formula	space group	system	theory	remark	result	lab value
(100) FeNb2 surface	I4/mmm, no. 139	4.7 Å thick film	r2SCAN meta-GGA	-	average nearest-neighbor distance ⟨dNN⟩ 2.555 Å; extent of the slab's atomic coordinates along the surface normal 3.144 Å; smallest interatomic separation 2.359 Å	-
Sc3Rh	Pnma	(010) surface, 8.4 Å film	GGA-PBEsol	-	surface energy per unit area 1.39 J m-2	-
In3Hf5	Cmmm, no. 65	neutral interstitial B atom (B_{i}), 32-site supercell	r2SCAN meta-GGA	-	maximum displacement of a host atom from its unrelaxed position 0.125 Å	-
Ir3Cr	Pm-3m, no. 221	Ge dopant on a Cr site (Ge_{Cr}), 1 of 8 replaced	HSE06 hybrid DFT	-	DOS near EF (about ±0.4 eV) 0.523 states/eV per atom; spin polarization P close to the Fermi level 36.63 %; largest on-site spin moment 3.017 μ_B	-
(100) melilite-type Y2Be2SiO7 surface	-	3.6 Å thick film	GGA-PBEsol	-	valence band maximum below the vacuum level 6.08 eV	-
Ti2PtS4Se2	Cm	-	DFT-LDA	doubtful: the gap is so narrow that the bands may be inverted	directionally averaged hole effective mass (harmonic mean) 0.445 m0	-
Ba2LuWO6	Fm-3m	-	N12	doubtful: it includes the strain energy of another functional's geometry	ΔEf -2.82 eV atom⁻¹	-
(100) AlInSb2 surface	P-4m2, no. 115	15.7 Å thick film	r2SCAN meta-GGA	-	surface energy per unit area 0.53 J m-2	-
AgCu4	I4/mmm	Au substituting for Cu (next to 12 Cu), 1 in 20	r2SCAN meta-GGA	-	energy of substitution -0.17 eV	-
InZr3C	C2/m, no. 12	-	r2SCAN meta-GGA	-	DOS near EF (about ±0.4 eV) 0.465 states/eV per atom	-
TiS2	I41/amd, no. 141	P dopant on a S site (P_{S}), 1 of 32 replaced	optB88-vdW	doubtful: it includes the strain energy of another functional's geometry	energy of substitution 2.32 eV	-
Cu2MgGeSe4	I-42m, no. 121	-	r2SCAN meta-GGA	-	directionally averaged hole effective mass (harmonic mean) 0.256 m0	-
(001) Bi4Ti surface	C2/c, no. 15	9.0 Å thick film	r2SCAN meta-GGA	-	vacuum work function 4.16 eV	-
TiNiAl2	P3m1	(11-20) surface, 7.0 Å film	GGA-PBEsol	-	surface energy per unit area 1.40 J m-2	-
SnHf5Sb2	C2/c, no. 15	In dopant on a Sn site (In_{Sn}), 1 of 4 replaced	MS-PBEl	doubtful: it includes the strain energy of another functional's geometry	energy of substitution 0.27 eV	-
Y2Mg3Si3N8	Pm, no. 6	neutral interstitial H atom (H_{i}), 32-atom host supercell, chemical potentials taken from the elemental phases	r2SCAN+rVV10	doubtful: it includes the strain energy of another functional's geometry	ΔEf 0.66 eV	-
Sc4In2O	I4/mmm	(001) surface, 7.5 Å film	r2SCAN meta-GGA	-	calculated VBM–CBM gap 0.00 eV	-
Na3Fr2Br5	C2/m, no. 12	-	PET-MAD-S 1.6 (machine-learned potential)	-	volume per atom 36.2 Å³/atom	-
CuAuNi2	P4mm, no. 99	-	BEEF-vdW	-	DOS near EF (about ±0.2 eV) 1.118 states/eV per atom; mean Fermi velocity ⟨vF⟩ 2.204 10⁵ m/s; spin polarization P close to the Fermi level -61.61 %; largest on-site spin moment 0.470 μ_B	-
chalcopyrite CuInSe2	I-42d	As substituting for In, 10% As	r2SCAN meta-GGA	-	calculated largest energy gap near the Fermi level 0.402 eV; calculated energy gap between occupied and unoccupied states 0.402 eV	undoped CuInSe2 (I-42d): band gap 1.03 eV
TiMg7H16	Fm-3m, no. 225	neutral vacancy on the Mg sublattice (V_{Mg}) (site 2 of 2), 24-atom host supercell, chemical potentials taken from the elemental phases	GGA-PBEsol	-	ΔEf 2.00 eV	-
(10-11) ilmenite-type ZnGeO3 surface	R-3, no. 148	12.4 Å thick film	DFT-LDA	-	EA 5.31 eV	-
(11-20) Pd3Fe surface	R-3m, no. 166	4.1 Å thick film	HSE06 hybrid DFT	doubtful: the cells may be in different spin or electronic states, so their differences needn't come from the stated change	vacuum work function 4.32 eV	-
VWS3Se	P3m1, no. 156	-	r2SCAN+D3(BJ)-ATM	-	DOS near EF (about ±0.4 eV) 0.180 states/eV per atom; spin polarization P close to the Fermi level -47.31 %; largest on-site spin moment 0.973 μ_B	-
MoW3Se7Te	Pm, no. 6	Sb dopant on a Se site (Sb_{Se}) (site 5 of 7), 1 of 28 replaced	r2SCAN+D3(BJ)	-	lattice constant a 5.777 Å; unit-cell parameter b 3.340 Å; c-axis lattice parameter 13.19 Å; average bond length at the dopant site (3 nearest neighbors) 2.726 Å; ΔV/V (per-atom volumes) 0.268 %	-
MnRuCoSn	F-43m	neutral Ru-on-Co antisite, 32-atom cell	GGA-PBEsol	-	average outward displacement of the defect's nearest neighbors 0.041 Å; maximum displacement of a host atom from its unrelaxed position 0.046 Å	-
LuFe2Si2	I4/mmm	(100) surface, 3.9 Å film	GGA-PBEsol	-	magnetic moment 0.62 μB per atom	-
NbTa2CN2	P3m1, no. 156	-	r2SCAN meta-GGA	-	ΔEf -1.01 eV atom⁻¹	-
Cu4PtPd5	P2/m, no. 10	-	HSE06 hybrid DFT	-	calculated VBM–CBM gap 0.00 eV	-
In2Cu2PdPtZr2	P-4m2, no. 115	neutral vacancy on the In sublattice (V_{In}), 32-atom host supercell, chemical potentials taken from the elemental phases	DFT-LDA	doubtful: it includes the strain energy of another functional's geometry	ΔEf 1.74 eV	-
CsInBr3	P-1	(010) surface, 22.5 Å film	DFT-LDA	-	calculated VBM–CBM gap 2.58 eV	-
MoVS3Se	P3m1	neutral Mo vacancy (next to 6 S), 36-atom cell, from the pure elements	MACE-MPA-0 (machine-learned potential)	doubtful: it includes the strain energy of another functional's geometry	ΔEf 5.59 eV	-